DFT results

## calcite-type gallium borate in R-3c
HISS results
calculated bandgap energy Eg from HISS: 7.52 eV
calculated smallest vertical gap relative to the band gap Eg, both from HISS: 0.00 eV